RPBE on r²SCAN geometries run on initially bare TiN(100), then modified (N replaced by 2 O: 5.6 per nm²), recoil ejection of O from the surface, kick along the outward normal to the O atom, which has 2 O-Ti bonds to the surface and lies 0.02 Å below the highest atom, 0.71 nm² cell at 0 K (remark: not checked against measurements) finished: rigid dissociation energy for loss of neutral O (no atoms relaxed) = 7.77 eV
r2SCAN run on YRu2Si2 in I4/mmm (remark: not checked against measurements) finished: ħ²ω_p² (Drude, E ∥ a) = 17.8 eV², (ħω_p,c)² = 30.2 eV²
ωB97M-V//ωB97X-D3(BJ) run on formation of Sn(SiH₂Cl)Cl₃ from SnCl₄ and SiH₂ via gas-phase insertion finished: heat of reaction ΔH at 298 K = -268.5 kJ/mol, Gibbs free energy of reaction at 100 °C and 1 bar = -217.7 kJ/mol, Gibbs free energy of reaction at 200 °C and 1 bar = -203.1 kJ/mol, Gibbs free energy of reaction at 300 °C and 1 bar = -188.5 kJ/mol, Gibbs free energy of reaction at 400 °C and 1 bar = -173.9 kJ/mol
rev-vdW-DF2 run on SiH₃SiH₂ on Si-terminated CoSi₂(111) with a preadsorbed SiCl density of 5.4 × 10¹⁴ cm⁻², slab cell with a surface area of 1.12 nm² (remark: this method missed its lab check on clean surfaces) finished: E_f (vs. SiH₄(g), H₂(g)) = -0.85 eV
scalar-relativistic PBE0 run on Li + C system (two neutral atoms in free space), lowest state found, impact parameter b = 0, vs. Ecm (remark: not checked against measurements) finished: distance of closest approach r0 at E = 1000 eV = 0.1349 angstrom, distance of closest approach r0 at E = 3000 eV = 0.0615 angstrom
optB88-vdW//rev-vdW-DF2 run on bond-breaking step CH₃OH* → CH₃O* + H* on fluorine-precovered molybdenum (110), 7.1 F nm⁻², slab cell with a surface area of 1.12 nm² (remark: the same calculation in rev-vdW-DF2 missed its lab check on clean surfaces' barriers; the barrier may be too high, as the path starts above the reactants' lowest state; the layer rearranges into a higher form than its reference, and a lower one may exist; any barrier to entering the layer is left out) finished: energy of the activated complex relative to the reactant in the gas phase = -0.34 eV
r²SCAN with semicore states run on amorphous In-Ga-Zn oxide (In:Ga:Zn = 1:3:2), O atom (bonded to 2 In and 2 Ga at 1.83 to 2.30 Å), defect-free, quenched sample 5 (remark: such values missed their lab check; a learned potential made the glass) finished: ¹⁷O QCC (C_Q) = 1.50 MHz
r²SCAN + T-matrix and Boltzmann transport run on B3 AlP, Sb atom occupying an Al lattice site, neutral charge state, defect density 1×10²⁰ cm⁻³ (remark: this method missed its lab check) finished: κph at 300 K for a 20 nm phonon-boundary scattering length = 9.95 W m⁻¹ K⁻¹, κph at 300 K for a 100 nm phonon-boundary scattering length = 17.1 W m⁻¹ K⁻¹, κph at 300 K for a 1000 nm phonon-boundary scattering length = 22.4 W m⁻¹ K⁻¹